| Crystal | Space group | Method | Result |
|---|---|---|---|
| HfTiN2 | P4/mmm | r2SCAN meta-GGA | mean Bader effective charge QB of Hf 2.14 e; mean Bader effective charge QB of Ti 1.74 e; mean Bader effective charge QB of N -1.94 e |
| Y6PtI10 | P-1 | r²SCAN+rVV10 | effective mass of electrons 0.79 m_0 |
| Rb3Np2HfS6 | C2/m | r²SCAN+rVV10 | magnitude of the spin contribution to the neptunium magnetic moment in the presence of SOC 3.45 Bohr magnetons |
| AgMg(SO4)2 | C2/m | r2SCAN meta-GGA | minimum S–O interatomic distance 1.45 Å; minimum Mg–O interatomic distance 2.00 Å; minimum Ag–O interatomic distance 2.11 Å |
| SnCO3 | Pnma | r2SCAN meta-GGA | minimum C–O interatomic distance 1.24 Å; minimum Sn–O interatomic distance 2.33 Å |
| MgZn4Co6O16 | Cm | r²SCAN+U shifted to the HSE06 gap | refractive index at 589 nm nearly normal to the ab plane 2.80; principal refractive index at 589 nm (3° from a) 3.25; refractive index along the b axis at 589 nm 3.25 |
| CaV(CO3)2 | R-3 | r²SCAN+U | Ca-site Vzz -1.61 ×10²¹ V/m²; calcium electric field gradient (EFG) asymmetry parameter 0.00; Ca quadrupolar coupling constant CQ (absolute value) 1.58 MHz; position of the highest-frequency peak in the calcium NQR spectrum 0.340 MHz; V-site Vzz -0.03 ×10²¹ V/m²; vanadium electric field gradient (EFG) asymmetry parameter 0.00 |
| Ag3Au3In2 | Pmmm | r2SCAN meta-GGA | ε2^inter(0.5 eV) 68; ε2^inter(0.75 eV) 29; ε2^inter(1 eV) 19; ε2^inter(1.25 eV) 21; ε2^inter(1.5 eV) 16; ε2^inter(2 eV) 11 |
| C30H37NO6 | P1 | r²SCAN+rVV10 shifted to the HSE06 gap | principal refractive index at 589 nm (34° from a) 1.63; principal refractive index at 589 nm (54° from b) 1.72; refractive index at 45° from [001] at a wavelength of 589 nm 1.80 |
| TiMnRhGe | F-43m | r2SCAN meta-GGA | electron DOS mass mde 5.8 m_0; conduction band effective density of states Nc at room temperature 3.5e+20 per cm³; gap to the next-higher conduction band 0.04 eV; hole mass 0.41 m_0; hole density-of-states effective mass 0.80 m_0; effective density of states in the valence band at room temperature 1.8e+19 per cm³ |
| KEuP4O12 | P2_1 | r2SCAN meta-GGA | absolute difference between majority- and minority-spin VBM energies 0.04 eV; spin splitting between the conduction band edges 3.84 eV |
| C18H13ClN2O | P-1 | r²SCAN+rVV10 | effective mass of electrons 4.80 m_0 |
| Ag2VO2(PO4) | C2/m | r2SCAN meta-GGA | number of 2p electrons per oxygen atom in filled states 4.9; occupied O 2p band centre relative to the VBM -3.61 eV |
| TlS2IO8 | C2/m | r2SCAN meta-GGA | energy above hull (E_hull) 15 meV/atom; cohesive energy (E_coh) 3.74 eV per atom; ρ 4.09 g/cm³; ΔEf with SOC -1.058 eV per atom |
| Zr2TiN2 | C2/m | r2SCAN meta-GGA | minimum Ti–N interatomic distance 2.03 Å; minimum Zr–N interatomic distance 2.24 Å |
| LaCuSe2 | P2/m | r²SCAN+rVV10 | minimum Cu–Se interatomic distance 2.45 Å; minimum La–Se interatomic distance 2.98 Å |
| Nowotny–Juza LiMgAs | - | r2SCAN meta-GGA | pressure coefficient of the band gap dE_g/dP -15.8 meV/GPa; calculated hydrostatic deformation potential of the gap (dE_g/dlnV) 0.80 eV; calculated derivative of the smallest direct gap with respect to ln V -5.56 eV; bulk modulus 50.6 GPa |
| Sn3As4 | C2/m | r²SCAN+rVV10 | Fermi-level density of states 0.31 per eV per atom |
| SrCaBiI | R-3m | r²SCAN+rVV10 | m* of holes parallel to the (001) plane 2.6 m_0; mh* along c 22 m_0 |
| CaIrAl6 | P4/mmm | r2SCAN meta-GGA | ε1 at 633 nm -0.26; imaginary part of the relative permittivity at 633 nm 11 |
| LaMg2Ag2Sn2 | R-3m | r2SCAN meta-GGA | ε2^inter(0.5 eV) 6.1; ε2^inter(0.75 eV) 8.0; ε2^inter(1 eV) 12; ε2^inter(1.25 eV) 18; ε2^inter(1.5 eV) 20; ε2^inter(2 eV) 19 |
| Cs2YPu3O12 | C2/m | r2SCAN meta-GGA | energy above hull (E_hull) 78 meV/atom; cohesive energy (E_coh) 5.45 eV per atom; ρ 6.28 g/cm³; ΔEf with SOC -2.795 eV per atom |
| K3AlAs2 | P-1 | r²SCAN + SOC | spin-orbit-induced spin splitting in the valence band 0.00 meV; α (VB spin splitting) 0.00 eV Å; conduction-electron spin splitting 0.00 meV; conduction-band spin-splitting constant α 0.00 eV Å |
| C18H32Cl2N12O4Zn | P-1 | r²SCAN+rVV10 shifted to the HSE06 gap | direct-transition absorption onset at α = 1 × 10⁴ cm⁻¹ 5.66 eV; calculated absorption onset energy minus bandgap 0.15 eV; direct-transition absorption onset at α = 10 × 10⁴ cm⁻¹ 5.86 eV; coefficient of direct absorption for 589 nm light 0.00 per μm; ideal solar conversion efficiency of a 0.5 micron thick PV cell without phonon-assisted absorption 0.0 % |